Computed values

Calculations on an H atom (neighbours Zn at 1.76 Å (which has 5 O); nearest O at 2.26 and 2.46 Å) with the most spin in its sphere at interstitial H (charge 0; as H on metal; nearest metals Zn at 1.8 Å, Ga at 2.6 Å, Ga at 2.7 Å, Ga at 2.9 Å and Zn at 3.1 Å) in In-Ga-Zn oxide (amorphous, 2:3:1 metal atomic ratio) with r2SCAN (remark: a learned potential made the glass; this form is never the stable one in HSE06) yield a ¹H isotropic hyperfine parameter a of 1039 MHz, a smallest-magnitude eigenvalue of the ¹H hyperfine matrix of 1035 MHz, a second-strongest principal hyperfine coupling to the hydrogen-1 nucleus of 1038 MHz and a ¹H hyperfine coupling tensor principal component (largest in magnitude) of 1043 MHz.
With r2SCAN+rVV10, we obtain for an F atom (bonded to C, and to Ru of the surface) of intact adsorbed CF2 on clean Ru(0001) surface (coverage 0.99 per nm²) a F–C bond length of 1.43 Å, a length of the F-Ru bond to the substrate of 2.38 Å and a vertical offset Δz from the highest non-H atom of the pre-adsorption surface of 2.2 Å.
Calculations on a hafnium-for-titanium substitution in cubic SrTiO3 (with the pure elements as reservoirs) with HSE06 (remark: a hybrid suits this metal reservoir poorly; not checked against measurements) yield a defect formation energy E^f for a mid-gap Fermi level of -0.60 eV, an energetically most favorable charge state, Fermi level halfway between VBM and CBM of 0.00 e and an energy of formation for net charge 0 with the electron chemical potential at the VBM of -0.60 eV.
With r2SCAN+rVV10, we obtain for the reaction SiMe3(NMe2) → SiMe3* + NMe2* (with further changes of bonds; SiMe3(NMe2) = (dimethylamino)trimethylsilane) on amorphous HfO2 film surface with an areal OH density of 6.7/nm² (1.19 nm² cell) (remark: not checked against measurements; one patch of a glass that a learned potential made; other bonds change too) an energy of the adsorbed products relative to the separated reactants, with surface annealing of -1.41 eV.
Calculations on a free-standing (001) film of 4 cation layers cut from polar orthorhombic (Pca21) Hf0.5Zr0.5O2 (polar axis c, Hf and Zr in alternate planes, bare, faces named by its polarization as cut) with r2SCAN+rVV10 (remark: not checked against measurements) yield a ΔE_bulk of the parent phase relative to the m-phase (P21/c) of 39.3 meV per cation.
With ωB97M-V/SMD//B3LYP-D4, we obtain for the aqueous cleavage of the Ge-O bond of GeH2(SiH3)-OH (a cluster model of SiGe) by H2O2 (keeping its O-O bond) (3 further explicit waters, etchant at 1 mol/L, associative path) (remark: this method missed its lab check) a gas-phase electronic term ΔE‡_gas of the Gibbs energy of activation at 25 °C of 14.7 kJ/mol, a continuum solvation contribution to the Gibbs energy of activation at 25 °C of 28.9 kJ/mol, a zero-point energy contribution to the Gibbs free energy of activation at 25 °C of -3.7 kJ/mol, a thermal correction to ΔH‡ at 25 °C (ZPE not included) of -3.5 kJ/mol and an entropy term (-TΔS) of the free energy barrier at 25 °C of 57.2 kJ/mol.
Calculations on AlMe3 adsorbed on bare TiN(111), ending in Ti (coverage 1.08 per nm², reacted: split into AlC2H5 (on Ti), CH3 (on Ti) and H (on Ti), 1 Al-C and 1 C-H bonds opened) with vdW-DF2 (remark: the same calculation in r2SCAN+rVV10 missed its lab check; counts from the monomer, though the vapour can be largely dimers; other products may be lower) yield a reactive chemisorption energy, gas-phase reference (negative = exothermic) of -4.29 eV.
Calculations on orthorhombic LuPd2Ge in Pnma (r2SCAN structure, axes c < b < a) with r2SCAN + SOC + Boltzmann transport with a constant mean free path (remark: the same calculation in r2SCAN missed its lab check) yield an ordinary RH (B ∥ a, B → 0, 295 K) of -1.66 ×10⁻¹⁰ m³/C, an ordinary low-field Hall coefficient RH for B ∥ b at 295 K (negative for electrons) of -3.05 ×10⁻¹⁰ m³/C, an ordinary weak-field Hall coefficient at 295 K with the field along the c axis (negative for electron-like carriers) of -11.2 ×10⁻¹⁰ m³/C and an orientationally averaged weak-field ordinary Hall coefficient at 295 K of -5.30 ×10⁻¹⁰ m³/C.
Calculations on the reaction Hf(NMe2)4 → Hf(NMe2)3* + NMe2* (Hf(NMe2)4 = tetrakis(dimethylamido)hafnium) at a full inhibitor layer of hexafluoroacetylacetone (enol) (bound by Hhfac → C5HO2F6* + ½ H2; 2.7 per nm²) on clean Cu(111) surface (1.48 nm² cell) with r2SCAN+rVV10 (remark: not checked against measurements; the inhibitors move aside, over an unknown barrier) yield an E(adsorbed products) − E(separated reactants) of 0.86 eV.
With B3LYP-D4/C-PCM, we obtain for the cleavage of the Si–Sn bond by aqueous F⁻ in the SiF3-SnH3 cluster model of SiGeSn (3 further explicit waters, etchant at 1 mol/L, associative path) (remark: this method missed its lab check; rough, as its top isn't a saddle) a ΔG at 25 °C from the lower to the upper of the two points defining the ωB97M-V barrier of 32.4 kJ/mol.
Calculations on the initial uptake of MoCl5 after the inhibitor (dimethylamino)trimethylsilane (100 Pa; a layer with a one-molecule gap in each cell wherever it stays) on bare Mo(110) versus amorphous SiO2 with 4.1 Si-CH3 per nm² (precursor at 10 Pa) with transition-state theory on rev-vdW-DF2//r2SCAN+rVV10 (no better than guessing on published processes) (remark: this method missed its lab check on sticking probabilities; first steps on ideal surfaces, not a film's selectivity; one patch of a glass that a learned potential made; the limits are for a further step that takes 1 s or no time; the slab may have a lower form; this approach missed its lab check on selectivity; uptake on Mo(110) may be too high) yield a lower limit of log10 of the uptake rate on Mo(110) over that on methylated SiO2 (250 °C) of 18.9, a lower limit of log10 of the uptake rate on Mo(110) over that on methylated SiO2 (400 °C) of 15.8, a lower limit of log10 of the uptake rate on Mo(110) over that on methylated SiO2 (550 °C) of 13.8, a upper limit of log10 of the uptake rate on Mo(110) over that on methylated SiO2 (250 °C) of 22.2, a upper limit of log10 of the uptake rate on Mo(110) over that on methylated SiO2 (400 °C) of 18.4 and a upper limit of log10 of the uptake rate on Mo(110) over that on methylated SiO2 (550 °C) of 16.0.
Calculations on an In atom (bonded to 6 O; to 5 O without the defect; 3.64 Å from the defect) at interstitial H (charge -1; as H on metal; nearest metals Ga at 1.6 Å, Zn at 2.4 Å, In at 2.7 Å, In at 3.3 Å and In at 3.3 Å) in In-Ga-Zn oxide (amorphous, 2:1:1 metal atomic ratio) with r2SCAN (remark: not checked against measurements; a learned potential made the glass; usually not the lowest form at this charge; without the cell's charged background, about 0.2 eV higher per unit of positive charge; with the core hole its sign may differ) yield an initial-state In 1s core-level shift (CLS) from the mean In binding energy in the defect-free film of -0.20 eV and an In 1s binding energy shift in the initial-state approximation, relative to the same atom without the defect of -0.33 eV.
With r2SCAN molecular dynamics, we obtain for the recoil ejection of N from the surface of uncovered AlN(10-10) substrate (kick along the outward normal to the N atom, which has 3 N-Al bonds to the surface and is outermost, 0.93 nm² cell at 0 K) (remark: not checked against measurements) a threshold recoil energy Eth of 10.8 eV and a threshold recoil energy divided by the unrelaxed removal energy of 1.20.
With transition-state theory on HSE06-D3(BJ)//r2SCAN+rVV10, we obtain for HfCl4 adsorbed on a full inhibitor layer of (dimethylamino)trimethylsilane (bound by SiMe3(NMe2) + H* → SiC3H9* + C2H7N; 2.5 per nm²), less one molecule per cell, on a-Si2N2O with mixed termination (1.7 NH2 + 3.4 OH + 3.4 NH per nm²) (1.18 nm² cell, gas at 10 Pa) (remark: not checked against measurements; one patch of a glass that a learned potential made; the slab has a lower form; with estimated vibrations) a lg θeq for molecular adsorption at 250 °C, with no reactions considered of -2.8.
Calculations on a pair of neutral Ar and Bi atoms in vacuum (lowest electronic state found, relative to the separate atoms) with scalar-relativistic r2SCAN (remark: not checked against measurements) yield an interaction energy at a separation of 0.7 Å of 729.7 eV, an interaction energy at a separation of 0.8 Å of 450.4 eV and an interaction energy at a separation of 0.9 Å of 290.3 eV.
Calculations on the reaction Si-H + H2O → Si-OH + H2 of one molecule with one Si-H bond in amorphous Si52N56H16 (a model of Si-rich SiN:H at 13 at.% H concentration) (at one 1.49 Å bond picked as typical, with the attacked Si bonded to 1 H, 1 N and 2 Si, and the leaving H to 1 Si) with PBE0-D3(BJ) on r2SCAN+rVV10 geometries (remark: the same calculation in r2SCAN+rVV10 missed its lab check on reaction energies; the glass is a bond-switching model) yield a reaction energy (relative to the gas-phase molecule and pristine glass, by-product in the gas phase, negative if exothermic) of -0.88 eV.
Calculations on an O atom (bonded to 2 In and 1 Zn at 1.87 to 2.13 Å) in In-Ga-Zn oxide (amorphous, 4:2:3 metal atomic ratio) (defect-free, quenched sample 5) with LAK on r2SCAN geometries (remark: such values missed their lab check; a learned potential made the glass) yield a ¹⁷O quadrupolar coupling constant C_Q of 3.85 MHz.
Calculations on β-Ga2O3 (C2/m) with Si on 4.17% of the Ga sites (1.6×10²¹ cm⁻³) (periodic array of neutral dopants, site beside 4 O, at the undoped r2SCAN lattice, site symmetry m) with r2SCAN (remark: the same calculation in HSE06 missed its lab check) yield a relative change in optical effective mass due to spin-orbit coupling for the undoped host with rigid bands at the same electron density of 0.0 %.
Calculations on the reaction MoCl5 → MoCl4* + Cl* at a full inhibitor layer of 1-octanethiol (bound by OctSH + OH* → C8H17S* + H2O; 4.5 per nm²), less one molecule per cell, on amorphous Al2O3 film surface with an areal OH density of 7.2/nm² (1.11 nm² cell, gas at 10 Pa) with transition-state theory on optB88-vdW//r2SCAN+rVV10 (remark: not checked against measurements; a product has no bond to the surface, and might desorb; a surface atom is drawn up, over an unknown barrier; from a constrained structure, not a true saddle; one patch of a glass that a learned potential made; the product can fall back, so it assumes a further step that takes 1 s; the slab has a lower form; with estimated vibrations) yield a log10 of the site-normalised net rate (s⁻¹) at 250 °C, parallel reactions not considered of -9.9, a log10 of the site-normalised net rate (s⁻¹) at 400 °C, parallel reactions not considered of -10.8 and a log10 of the site-normalised net rate (s⁻¹) at 550 °C, parallel reactions not considered of -11.3.
Calculations on [Fe(OH)2(H2O)4]⁺ in aqueous solution (distorted octahedral, sextet) with ωB97M-V/SMD//B3LYP-D4 with no outer waters yield a HOMO energy of -10.536 eV, an orbital energy of the possibly diffuse LUMO of -0.673 eV, a continuum solvation free energy ΔG_solv of -397.8 kJ/mol and a dipole moment μ about the centre of mass of 12.36 D.
With r2SCAN ΔSCF on r2SCAN+rVV10 geometries, we obtain for an F atom (bonded to Zr of the surface; one of 2 alike) of reacted XeF2 (split into Xe (with no bond to the surface) and 2 × F (on Zr)) on hydroxylated monoclinic ZrO2(-111) surface (4.5 bridging OH/nm²) (coverage 0.75 per nm²) (remark: not checked against measurements; other products may be lower) a F 1s binding energy shift relative to F bonded to Xe in gas-phase XeF2 of -3.11 eV, an initial-state F 1s chemical shift referenced to Xe-bonded F in the free XeF2 molecule of -2.05 eV and a screening term in ΔEB(F 1s) relative to Xe-bound F in XeF2(g) of -1.06 eV.
With HSE06, we obtain for a pair made of an oxygen interstitial and antisite silicon on the nitrogen sublattice in β-Si3N4 (charge 0, spin 1/2, on the N site with 3 Si at a mean 1.74 Å, about C1 symmetry, nucleus: Si with 1 N at 2.07 Å and 1 Si at 2.27 Å, part of the defect and with the most spin) (remark: this charge is never the stable one; the isotropic part lacks core polarization) a ²⁹Si HFC Axx (principal value of smallest magnitude) of 99.5 MHz, a median-magnitude eigenvalue of A(²⁹Si) of 110 MHz and a ²⁹Si A-tensor eigenvalue of greatest magnitude of -152 MHz.
With ωB97M-V/SMD//B3LYP-D4, we obtain for the fourth intermediate in the aqueous cleavage of the Si-N bond of Si(NH2)2-NH in the ring Si(NH2)2NH(SiH2NH)2 (a cluster model of silicon nitride) by HF with H3O⁺ (3 further explicit waters, etchant at 1 mol/L, its parts already together, associative path; at this point: adduct) a Wiberg bond index of the Si–N bond to the leaving group of 0.46, an intrinsic atomic orbital (IAO) charge on the Si center of 1.77 e and an IAO partial charge of the leaving nitrogen atom of -0.94 e.
Calculations on an O atom (bonded to 3 Ga; 3.17 Å from the defect) at interstitial H (charge +1; as a hydroxyl; nearest metals In at 2.4 Å, Ga at 2.5 Å, Ga at 2.6 Å, Ga at 2.8 Å and Ga at 3.0 Å) in amorphous In-Ga-Zn oxide (In:Ga:Zn = 1:4:1) with r2SCAN (remark: not checked against measurements; a learned potential made the glass; without the cell's charged background, about 0.2 eV higher per unit of positive charge; with the core hole its sign may differ) yield an initial-state O 1s core-level shift (CLS) from the mean O binding energy in the defect-free film of 0.44 eV and an O 1s binding energy shift in the initial-state approximation, relative to the same atom without the defect of 0.02 eV.
With optB88-vdW//rev-vdW-DF2, we obtain for cleavage of fluorine from surface-bound SiF2I, with SiFI and F both staying adsorbed, on NbSi2(10-12) terminated by silicon (remark: not checked against measurements) a reaction energy E_rxn, non-interacting separate adsorbates of 0.38 eV.
With HSE06 on r2SCAN geometries, we obtain for an O atom (bonded to 2 In, 1 Ga and 1 Zn; 1.67 Å from the defect) at interstitial H (charge +1; as a hydroxyl; nearest metals Ga at 2.5 Å, Ga at 2.6 Å, Ga at 2.7 Å, In at 2.8 Å and Zn at 2.8 Å) in a-InGaZnO4 cooled at a rate of 270 × 10¹² K/s (remark: such values missed their lab check; a learned potential made the glass) a ¹⁷O quadrupolar coupling constant C_Q of -4.16 MHz.
With PBEsol Born charges, we obtain for the cell's unreacted O-H bonds (3, held in place) around the step O-SiHCl2* + H2O → O-SiHCl(OH)* + HCl (earlier: SiHCl3 binds at O-H and loses Cl as HCl) on amorphous SiO2 surface model (OH coverage = 4.1 nm⁻²) (1.5 nm² cell) (remark: not checked against measurements; one small patch, and a learned potential made the glass; the product may have lower forms; rough, from few k-points) a total IR intensity of their stretching modes after the reaction step (electric field normal to the surface) of 107 km/mol.
Calculations on the reaction Co* + NbF5(g) → [1 Nb in Co's place, with 3 F adsorbed]* + CoF2(g) at a top Co atom (originally bonded to 5 O) on unpassivated CoO(100) surface (1.42 nm² cell) with rev-vdW-DF2//r2SCAN+rVV10 (remark: not checked against measurements; its electronic state is in doubt) yield a ΔE of the conversion reaction of 0.12 eV.
With r2SCAN+rVV10, we obtain for one triplet O2 molecule in amorphous Si4O5N2 network (at one cell's bottleneck, in a ring of 8 Si, 3 N and 5 O atoms, centred 1.96 Å from the nearest atom of the undisturbed glass, closest contact O to O 2.42 Å, at the transition state) (remark: a learned potential made the glass; the search can miss sites where the gas takes an electron or reacts) a highest harmonic eigenfrequency of the guest with the glass immobilised of 1620 cm^-1, a rigid-host harmonic frequency ω of guest mode 2 (in descending order of frequency) of 290 cm^-1, a guest harm. vib. freq. (3rd highest, glass fixed) of 270 cm^-1, a harmonic vibrational frequency of the guest's 4th highest mode with the glass atoms frozen of 170 cm^-1 and a harmonic vibrational frequency of the guest's 5th highest mode with the glass atoms frozen of 80 cm^-1.
With r2SCAN+rVV10, we obtain for a free-standing (101) film of 4 cation layers cut from anatase (I41/amd) TiO2 (2×1 cell, with 2 × (O replaced by 2 F) on each face per 39 Å² cell) (remark: not checked against measurements; the k-mesh can miss a band edge) a bulk-referenced electron affinity (average of the two surfaces) of 6.99 eV.
Calculations on monoclinic (P21/c) Hf0.5Zr0.5O2 with Al on 6.25% of the cation sites, Ge on 3.12% of the cation sites and compensating vacancies on 1.56% of the O sites (stress-free, one quasi-random Zr15Hf14Al2GeO63 cell) with PBEsol (remark: not checked against measurements) yield an ε∞ (mean) of 5.00.
Calculations on the aqueous oxidation of the Ge-Si bond of Ge(SiH3)(OH)2-SiH3 (a cluster model of SiGe) by H2O2 (no further explicit waters, etchant at 1 mol/L, one-step oxidation) with PBE0-D3(BJ)/SMD//B3LYP-D4 (remark: this method missed its lab check) yield a relative Gibbs energy of the pre-reactive complex (25 °C, separated reactants as zero) of 17.4 kJ/mol, a Gibbs energy of the transition state relative to the separated reactants (Ge-O forms, Si-O forms, Ge-Si breaks, O-O breaks and H transfer, 25 °C) of 133.0 kJ/mol and a Gibbs free energy of the product complex relative to the separated reactants at 25 °C of -429.1 kJ/mol.